thallium fluoride (TlF) (space group P6_3/mmc, hexagonal) | r2SCAN+rVV10 | total energy with respect to the Pbcm structure: 131.6 meV atom⁻¹